DFT results

When the (11-20) surface of BaSi2 (P6/mmm) (12.3 Å film) is calculated with LDA, the density of states within about 0.2 eV of the Fermi energy is 0.369 states/eV per atom.

When mercury substituting for boron (site 4 of 4) in B₆NP₅ (Cm) (1/24 substitution) is calculated with mBJ, the cell spin magnetic moment is 1 μB and the largest atomic spin magnetic moment is 0.220 μB.

We ran PBE+U on HfTi3O8 (I-42m) (remark: doubtful: the cell and its end members may not have kept one structure) and found that its enthalpy of mixing ΔH_mix from the P42/nmc end members HfO₂ and TiO₂ is -10.84 meV/atom.

We ran PBE on S₃Te (Im-3m) and found that its length of lattice vector a is 5.519 Å, its mass per unit volume is 4.421 g cm⁻³, its mean nearest-neighbour distance is 2.759 Å and its shortest interatomic distance d_min is 2.759 Å.

When a (100) slab of HfN₂Zr (Pmmn) (9.4 Å thick) is calculated with r2SCAN, the density of states within about 0.2 eV of the Fermi energy is 0.476 states/eV per atom.

When a (010) slab of Br₄InRb (P2₁/c) (7.2 Å thick) is calculated with HSE06@PBE, the ionization potential is 7.31 eV.

We ran revPBE on a (100) slab of LaSn₂ (Cmmm) (9.1 Å thick) (remark: doubtful: it includes the strain energy of another functional's geometry) and found that its surface energy per unit area is 0.59 J/m2.

When a (010) slab of AlO₄Ta (Pbcn) (5.6 Å thick) is calculated with r2SCAN, the surface energy per unit area is 0.99 J/m2.

We ran PBE on a (11-20) slab of AlInP₂ (R3m) (6.0 Å thick) (remark: doubtful: it includes the strain energy of another functional's geometry) and found that its surface energy per unit area is 0.75 J/m2.

We ran PBE on monoclinic Ga₂O₃ and found that its theoretical largest energy gap near the Fermi level is 2.301 eV and its theoretical occupied-unoccupied gap is 2.301 eV. Experiment gives it a band gap of 4.9 eV (bulk).

We ran PBEsol on Ca substituting for Ag in CsRbAgInBr6 (F-43m) (1 in 4) and found that its length of lattice vector a is 10.98 Å, its average distance from the dopant site to its 6 nearest neighbors is 2.778 Å and its ΔV/V (per-atom volumes) is 2.738 %.

We ran PBE on vanadium substituting for tin (next to 6 Se) in a sheet of SSe₃Sn₂ (1/12 substitution) and found that its substitution energy E_sub is -0.22 eV.

When GeMgO₆Ti₂ (R3) is calculated with LDA (remark: doubtful: it includes the strain energy of another functional's geometry), the formation enthalpy is -2.86 eV atom⁻¹.

When a (0001) slab of Fe₂O₃ (R-3c) (4.4 Å thick) is calculated with PBEsol (remark: doubtful), the surface energy per unit area is 1.18 J/m2. Measurements on Fe2O3 (haematite, R-3c) find a mean surface energy of 1.357 J/m² (surface free energy in vacuo).

We ran PBEsol on Ga substituting for Si (site 2 of 2) in alpha-Si3N4 (P31c) (1 in 12) and found that its substitution energy E_sub is 3.66 eV.

We ran SevenNet-l3i5+D3(BJ) (machine-learned potential) on B₂O₁₂Rb₃Ta₃ (P-62m) and found that its stiffness matrix element C44 is 40.98 GPa and its highest Γ-point phonon frequency of the simulation cell is 1261 cm-1.

When a (100) slab of CdTi (P4/nmm) (4.3 Å thick) is calculated with PBEsol, the density of states within about 0.2 eV of the Fermi energy is 1.227 states/eV per atom.

When antimony substituting for sulfur (next to 3 W) in NbS₂Se₂W (P3m1) (1/8 substitution) is calculated with PBE+D3(BJ), the length of lattice vector a is 3.305 Å, the length of lattice vector c is 12.31 Å, the average distance from the dopant site to its 3 nearest neighbors is 2.778 Å and the ΔV/V (per-atom volumes) is 0.774 %.

We ran HSE06@PBE on a 2D sheet of BiSbTe₃ (R3m) (1L) and found that its theoretical E_g is 1.23 eV.

We ran PET-OMat-S (machine-learned potential) on a neutral missing sodium atom (8-fold site) in B₂K₃Na₃S₆ (P-1) (28-atom cell, chemical potentials of the pure elements) and found that its E_form is 2.24 eV.

When Janus PtSSe (P3m1) is calculated with LDA (remark: doubtful), the density of states within about 0.2 eV of the Fermi energy is 0.176 states/eV per atom.

We ran PBE on a (11-20) slab of CGe₂Si (P3m1) (5.4 Å thick) and found that its mean nearest-neighbour distance is 2.083 Å, its distance between the top and bottom atomic planes of the slab is 4.598 Å and its shortest interatomic distance d_min is 1.911 Å.

We ran TPSS on a (110) slab of zinc-blende InN (8.9 Å thick) and found that its theoretical minimum vertical band gap is 0.522 eV. In the lab, bulk InN (zincblende, F-43m) shows a band gap of 0.61 eV (direct).

We ran LDA on lead substituting for gallium in GaP (1/16 substitution) and found that its theoretical largest energy gap near the Fermi level is 0.659 eV and its theoretical occupied-unoccupied gap is 0.000 eV. Measurements on GaP (F-43m) find a band gap of 2.25 eV (p-type).